First-principles data

rhodium in No. 225, free-standing 1.33 nm thick (100) film, 7 monolayers | RPBE on rescaled r2SCAN geometries (remark: not checked against measurements) | excess energy over the bulk crystal (0 K) 0.278 eV/atom | excess energy per nominal surface area (0 K) 2.10 J/m²
scandium trialuminide in No. 221, free-standing 3.07 nm thick (111) film, 13 monolayers | RPBE on rescaled r2SCAN geometries (remark: not checked against measurements) | excess energy over the bulk crystal (0 K) 0.078 eV/atom | excess energy per nominal surface area (0 K) 1.09 J/m²
platinum silicide in No. 62, free-standing 1.08 nm thick (010) film, 6 monolayers | PBEsol on rescaled r2SCAN geometries (remark: not checked against measurements) | excess energy over the bulk crystal (0 K) 0.292 eV/atom | excess energy per nominal surface area (0 K) 1.70 J/m²
molybdenum in No. 229, free-standing 0.73 nm thick (111) film, 8 monolayers | PBEsol on rescaled r2SCAN geometries (remark: not checked against measurements) | excess energy over the bulk crystal (0 K) 0.918 eV/atom | excess energy per nominal surface area (0 K) 3.47 J/m²
MoP in P-6m2, free-standing 1.75 nm thick (0001) film, 11 atomic layers, both faces P-terminated | r²SCAN (remark: not checked against measurements) | excess energy over the bulk crystal (0 K, surplus atoms referred to black P) 0.139 eV/atom | excess energy per nominal surface area (0 K, surplus atoms referred to black P) 1.35 J/m²
iridium in No. 225, free-standing 1.24 nm diameter [110] nanowire, 23-atom repeat unit | r²SCAN (remark: not checked against measurements; magnetic here, unlike the bulk, perhaps spuriously) | excess energy over the bulk crystal (0 K) 0.854 eV/atom | excess energy per nominal surface area (0 K) 2.97 J/m²
gold in No. 225, free-standing 1.24 nm thick (100) film, 6 monolayers | RPBE on rescaled r2SCAN geometries (remark: not checked against measurements) | excess energy over the bulk crystal (0 K) 0.120 eV/atom | excess energy per nominal surface area (0 K) 0.65 J/m²
ruthenium aluminide in No. 221, free-standing 0.42 nm thick (110) film, 2 monolayers | r²SCAN (remark: not checked against measurements) | excess energy over the bulk crystal (0 K) 0.994 eV/atom | excess energy per nominal surface area (0 K) 2.53 J/m²
cobalt aluminide in No. 221, free-standing 0.73 nm thick (111) film, atomic layers: 9, termination: Al on both faces | RPBE on rescaled PBEsol geometries (remark: not checked against measurements) | excess energy over the bulk crystal (0 K, surplus atoms referred to Al metal) 0.331 eV/atom | excess energy per nominal surface area (0 K, surplus atoms referred to Al metal) 1.67 J/m²
dimolybdenum nitride in No. 141, free-standing 0.46 nm diameter [100] nanowire, modeled as a periodic Mo₄N₂ cell of 6 atoms | PBEsol on rescaled r2SCAN geometries (remark: not checked against measurements; run without spin, though it may be magnetic) | excess energy over the bulk crystal (0 K) 1.639 eV/atom | excess energy per nominal surface area (0 K) 2.58 J/m²
osmium in No. 194, free-standing 1.5 nm diameter [0001] nanowire, 54-atom repeat unit | RPBE on rescaled r2SCAN geometries (remark: not checked against measurements) | excess energy over the bulk crystal (0 K) 0.853 eV/atom | excess energy per nominal surface area (0 K) 3.58 J/m²
Al in Fm-3m, free-standing 0.87 nm diameter [100] nanowire, 15 atoms per repeat | r²SCAN (remark: not checked against measurements) | excess energy over the bulk crystal (0 K) 0.576 eV/atom | excess energy per nominal surface area (0 K) 1.27 J/m²